HSE run on (101) Ti3WNi2 surface (No. 123), d_slab = 11.7 Å finished: density of states within about 0.2 eV of the Fermi level = 0.681 states/eV per atom
r²SCAN run on Zr4Ag (No. 87) finished: density of states within about 0.2 eV of the Fermi level = 0.979 states/eV per atom
r²SCAN run on TiPt4, (001) film, about 14 Å thick (on the ordered crystal's own axes) finished: density of states within about 0.2 eV of the Fermi level = 0.816 states/eV per atom
HSE12 run on TaMn, (110) film, about 13 Å thick, with Fe for the outermost Mn finished: density of states within about 0.2 eV of the Fermi level = 0.322 states/eV per atom
MGGAC run on SrCa4Mg (No. 123) finished: density of states within about 0.2 eV of the Fermi level = 0.711 states/eV per atom
BEEF-vdW run on Ru3CuAl2 (P-3m1), (10-10) surface, 7.3 Å film finished: density of states within about 0.2 eV of the Fermi level = 0.764 states/eV per atom
r²SCAN+SOC run on (100) V9W surface (No. 11), d_slab = 14.0 Å finished: density of states within about 0.2 eV of the Fermi level = 1.323 states/eV per atom
GGA-PBEsol run on TaRu5Si4, (101)-oriented film, ≈9-Å-thick layer, indices in the ordered crystal's lattice basis finished: density of states within about 0.2 eV of the Fermi level = 0.508 states/eV per atom
r²SCAN run on (110) Zr4AuAg surface (No. 123), d_slab = 4.6 Å finished: density of states within about 0.2 eV of the Fermi level = 1.255 states/eV per atom
r²SCAN run on VPd2 (Immm), (100) surface, 6.7 Å film (remark: doubtful) finished: density of states within about 0.2 eV of the Fermi level = 0.816 states/eV per atom, spin polarisation near the Fermi level = 21.82 %, largest spin moment on one atom = 1.773 μB
HSE run on (11-20) ordered TaW0.5Mo0.5P2 surface (No. 187), d_slab = 4.9 Å finished: density of states within about 0.2 eV of the Fermi level = 0.365 states/eV per atom
HSE run on (010) ordered Ta0.5Nb0.5W3 surface (No. 44), d_slab = 4.5 Å finished: density of states within about 0.2 eV of the Fermi level = 0.792 states/eV per atom
HSE run on (100) IrGe surface (No. 62), d_slab = 13.9 Å finished: density of states within about 0.2 eV of the Fermi level = 0.404 states/eV per atom
HSE run on AlNbCN (P3m1), (11-20) surface, 4.8 Å film finished: density of states within about 0.2 eV of the Fermi level = 0.148 states/eV per atom
GGA-PBEsol run on MgGeSb2 (No. 156) finished: density of states within about 0.2 eV of the Fermi level = 0.445 states/eV per atom, mean Fermi velocity = 3.467 10⁵ m/s
mBEEF run on (110) MgPtIn surface (No. 216), d_slab = 13.4 Å finished: density of states within about 0.2 eV of the Fermi level = 0.505 states/eV per atom
GGA-PBEsol run on (010) CrPd2Au6 surface (No. 12), d_slab = 4.0 Å (remark: not the ground state) finished: density of states within about 0.2 eV of the Fermi level = 0.828 states/eV per atom, spin polarisation near the Fermi level = 54.21 %, largest spin moment on one atom = 3.564 μB
r²SCAN run on (010) Ta4Pd surface (No. 69), d_slab = 4.5 Å finished: density of states within about 0.2 eV of the Fermi level = 0.899 states/eV per atom
HISS run on Nb4V2C3, (10-10) film, about 9 Å thick ({11-20} on the underlying hexagonal axes), with W for the outermost Nb finished: density of states within about 0.2 eV of the Fermi level = 0.266 states/eV per atom, spin polarisation near the Fermi level = -3.05 %, largest spin moment on one atom = 1.653 μB
r²SCAN run on Fe4Al3Si (P4/mmm), (110) surface, 7.9 Å film finished: density of states within about 0.2 eV of the Fermi level = 0.596 states/eV per atom, spin polarisation near the Fermi level = -37.87 %, largest spin moment on one atom = 2.483 μB
HSE run on TaAu4 (I4/mmm) finished: density of states within about 0.2 eV of the Fermi level = 0.377 states/eV per atom
r²SCAN+SOC run on (100) In5Al surface (No. 65), d_slab = 10.1 Å (remark: doubtful) finished: density of states within about 0.2 eV of the Fermi level = 0.365 states/eV per atom
HSE run on (110) ScAg8 surface (No. 139), d_slab = 18.3 Å finished: density of states within about 0.2 eV of the Fermi level = 0.383 states/eV per atom
BEEF-vdW run on TaMo (No. 47) finished: density of states within about 0.2 eV of the Fermi level = 0.641 states/eV per atom